MACE-MPA-0 (machine-learned potential) run on NaZnSb (sodium zinc antimonide) (space group No. 129) finished: heat of formation = -0.3 eV/atom
PET-OMat-S (machine-learned potential) run on Na3AsSe4 (space group P-421c) finished: heat of formation = -0.7 eV/atom
PET-MAD-S 1.6 (machine-learned potential) run on PbZnSeTe (space group No. 156) finished: heat of formation = -0.5 eV/atom
MACE-MPA-0 (machine-learned potential) run on VNb2CN2 (space group No. 71) finished: heat of formation = -0.8 eV/atom
DFT (PBEsol) run on Al8As7P (space group Pmm2) finished: heat of formation = -0.4 eV/atom
DFT (PBEsol) run on Sn6SSe2Te3 (space group No. 12) finished: heat of formation = -0.4 eV/atom
SevenNet-l3i5+D3(BJ) (machine-learned potential) run on Sc5AlN6 (space group No. 10) finished: heat of formation = -1.9 eV/atom
DFT (PBEsol) run on In5PNSb3 (space group No. 160) finished: heat of formation = 0.1 eV/atom
DFT (PBE) run on Mg2Mn6Pt4Si (space group No. 227) finished: heat of formation = -0.1 eV/atom
DFT (PBEsol) run on YMnGa (space group No. 129) finished: heat of formation = -0.3 eV/atom
DFT (PBE) run on Ti2Au3In3 (space group No. 38) (remark: doubtful: it includes the strain energy of another functional's geometry) finished: heat of formation = -0.2 eV/atom
DFT (PBE) run on Ba2CaMnP3 (space group No. 64) finished: heat of formation = -0.9 eV/atom
SCAN run on Ge2SbAsTe5 (space group P3m1) (remark: doubtful: it includes the strain energy of another functional's geometry) finished: heat of formation = 0.0 eV/atom
PBEsol+D3 run on ordered AlSe0.5S0.5 (space group No. 186) finished: heat of formation = -0.8 eV/atom
DFT (PBE) run on HgFeAl4Se8 (space group F-43m) (remark: doubtful: it includes the strain energy of another functional's geometry) finished: heat of formation = -0.7 eV/atom
DFT (PBE) run on ReMoO6 (space group No. 65) (remark: doubtful) finished: heat of formation = -1.8 eV/atom
optB88-vdW run on ZnSn3O4 (space group P4mm) finished: heat of formation = -1.4 eV/atom
MACE-MPA-0 (machine-learned potential) run on ZrCrN2 (space group No. 123) finished: heat of formation = -1.0 eV/atom
DFT (r2SCAN) run on GaGe2SbTe5 (space group No. 156) (remark: doubtful: it includes the strain energy of another functional's geometry) finished: heat of formation = -0.1 eV/atom
vdW-DF-cx run on HfZr3O8 (space group Pmm2) (remark: doubtful: it includes the strain energy of another functional's geometry) finished: heat of formation = -3.7 eV/atom
revPBE run on GeSc2Se2Te2 (space group No. 119) finished: heat of formation = -1.0 eV/atom
DFT (PBE) run on CuZnPb2O6 (space group No. 146) finished: heat of formation = -0.8 eV/atom
rVV10 run on Pd2TeSeS2 (space group P21) finished: heat of formation = -0.3 eV/atom
rVV10 run on ZrSi3C2Ge2 (space group P3m1) finished: heat of formation = 0.2 eV/atom
DFT (r2SCAN) run on MgCd2SnO4 (space group No. 156) (remark: doubtful: it includes the strain energy of another functional's geometry) finished: heat of formation = -1.5 eV/atom
PET-OMat-S (machine-learned potential) run on NaAuSe (space group No. 129) finished: heat of formation = -0.5 eV/atom
PET-OMat-S (machine-learned potential) run on Nb6C5N (space group No. 12) finished: heat of formation = -0.6 eV/atom
DFT (PBE) run on LiPt4Au2Cd (space group Pmmm) finished: heat of formation = -0.2 eV/atom
DFT (PBE) run on CoAgSnSb (space group No. 31) finished: heat of formation = 0.1 eV/atom
DFT (PBE) run on IrCoAl2 (space group P4/mmm) finished: heat of formation = -0.8 eV/atom
DFT-LDA run on ordered Ti0.5Hf0.5S1.5Se0.5 (space group No. 156) (remark: doubtful: it includes the strain energy of another functional's geometry) finished: heat of formation = -1.6 eV/atom
DFT (PBE) run on ScMnB4 (space group Pbam) finished: heat of formation = -0.7 eV/atom